DFT results

Task: estimate the r2SCAN+rVV10 result for the titanium nitride (001)–fluorite-type thorium dioxide (110) interface.
Answer: spacing 2.37 Å

Task: estimate the r2SCAN+rVV10 result for Nb(110) on TiSi2(010) (C49 structure).
Answer: spacing 1.93 Å

Q: What does r2SCAN+rVV10 give for Pd(111) on ZnF2(100) (rutile structure)?
A: The spacing is 2.15 Å.

Task: estimate the r2SCAN+rVV10 result for Re(0001) on ZrSiO4(100) (zircon structure).
Answer: spacing 2.08 Å

Task: estimate the r2SCAN+rVV10 result for the scandium trialuminide (111)–silicon nitride (10−10) (β-silicon nitride type) interface.
Answer: spacing 1.90 Å

Task: estimate the r2SCAN+rVV10 result for the titanium nitride (001)–orthorhombic perovskite-type lanthanum scandate (010) interface.
Answer: spacing 2.15 Å

Task: estimate the r2SCAN+rVV10 result for the copper(111)–bixbyite-type scandium oxide (110) interface.
Answer: spacing 2.03 Å

Q: What does r2SCAN+rVV10 give for the copper(001)–rock salt-type potassium bromide (001) interface?
A: The spacing is 2.88 Å.

Task: estimate the r2SCAN+rVV10 result for the aluminum(111)–Zr-ended orthorhombic perovskite-type strontium zirconate (101) interface.
Answer: spacing 2.30 Å

Task: estimate the r2SCAN+rVV10 result for the cobalt aluminide (110)–hafnium oxide (101) (tetragonal zirconia type) interface.
Answer: spacing 1.46 Å

Task: estimate the r2SCAN+rVV10 result for the ruthenium(0001)–FeSi-type cobalt monosilicide (001) interface.
Answer: spacing 1.91 Å

Task: estimate the r2SCAN+rVV10 result for the bismuth(0001)–scheelite-type strontium molybdate (112) interface.
Answer: spacing 1.87 Å

Task: estimate the r2SCAN+rVV10 result for Pt(001) on LiYF4(112) (scheelite structure).
Answer: spacing 1.97 Å

Task: estimate the r2SCAN+rVV10 result for RuAl(110) on HfO2(100) (polar orthorhombic hafnia structure).
Answer: spacing 1.61 Å

Task: estimate the r2SCAN+rVV10 result for the titanium aluminide (101)–molybdenum disilicide-type tungsten disilicide (110) interface.
Answer: spacing 2.15 Å

Task: estimate the r2SCAN+rVV10 result for the gold(111)–litharge-type tin monoxide (001) interface.
Answer: spacing 2.37 Å